We ran HSE06@PBE on orthorhombic CsPbBr3 (Pnma) (-1.5% biaxial strain in the (010) plane, other dimensions held) and found that its calculated Eg (direct) is 3.755 eV.

We ran r²SCAN+D3(BJ) on ZrSn2S4Se2 (Cm) (+0.8% uniaxial strain along [010]) and found that its total energy per atom referenced to zero strain is 0.547 meV per atom and its uniaxial stress (+ tensile, − compressive) is 0.925 GPa.

When VMoSi3C5 (P3m1) (on the lattice of TaMoSi3C5) is calculated with hybrid DFT (HSE06), the calculated band-gap energy is 0.00 eV.

We ran HSEsol on Ta6WSi (Pm-3) and found that its atomic volume is 16.9 Å³ per atom.

When SrCu2O2 (I4_1/amd) (-1% biaxial strain in the (100) plane) is calculated with hybrid DFT (HSE06), the calculated Eg (direct) is 3.233 eV, the direction-averaged hole mass mh (harmonic mean) is 0.884 m0, the total energy per atom referenced to zero strain is 1.644 meV per atom and the average in-plane stress (tensile positive) is -1.796 GPa. When SrCu2O2 (I41/amd) is measured, the band gap is 3.2 eV (p-type).

When CaSO3 (P2_1/c) is calculated with hybrid DFT (HSE06), the calculated Eg (direct) is 6.628 eV.

We ran DFT (PBEsol) on Rb2K2ZnP2 (R-3m) (+3.6% uniaxial strain along [1-100], other dimensions held) and found that its calculated Eg (direct) is 0.940 eV.

When Ga3Al2P4Sb (R3m) (-2.25% biaxial strain in the (11-20) plane, other dimensions held) is calculated with DFT (r2SCAN), the total energy per atom referenced to zero strain is 14.59 meV per atom and the average in-plane stress (tensile positive) is -4.856 GPa.

We ran DFT (r2SCAN) on V4Ru8Ga3Si (Pmmm) (-3% uniaxial strain along [010]) and found that its atomic volume is 13.1 Å³ per atom.

We ran vdW-DF-cx on In2Pb (Fm-3m) and found that its average electron speed at the Fermi level is 6.832 10⁵ m/s, its elastic stiffness constant C11 is 36.22 GPa, its elastic stiffness constant C12 is 34.45 GPa and its elastic stiffness constant C44 is 0.14 GPa.

We ran PET-OMAD-S (machine-learned potential) on MoPd (Pmma) (+3% biaxial strain in the (100) plane) and found that its total energy per atom referenced to zero strain is 31.27 meV per atom and its average in-plane stress (tensile positive) is 10.61 GPa.

When PdPtZnTe6 (P312) is calculated with DFT-LDA, the density of states N(E) averaged over approximately EF ± 0.2 eV is 0.472 states/eV per atom.

We ran DFT-LDA on NaBrF6 (R-3m) and found that its atomic volume is 12.3 Å³ per atom.

When MgBi2Te4 (R-3m) is calculated with PET-MAD-S 1.6+D3(BJ) (machine-learned potential) (remark: without LO-TO splitting), the maximum zone-center phonon frequency (no LO-TO splitting) is 215 cm⁻¹.

We ran PBEsol+DMFT on Sc2IrRuCo4C2 (I4/mmm) and found that its maximum PM-phase persistent d-shell moment is 0.333 Bohr magnetons, its maximum instantaneous local moment of a d shell is 1.482 Bohr magnetons and its quasiparticle mass enhancement is 1.688.

We ran DFT (r2SCAN) on ZrNi7 (P-6m2) (on the lattice of NbNi7) and found that its density of states N(E) averaged over approximately EF ± 0.2 eV is 1.294 states/eV per atom, its spin polarization around the Fermi energy is -69.20 %, its isotropic shear modulus μ (Hill approximation) is 67.52 GPa, its Young's modulus (Voigt–Reuss–Hill average) is 184.6 GPa, its elastic stiffness constant C11 is 318.3 GPa and its elastic stiffness constant C12 is 195.3 GPa.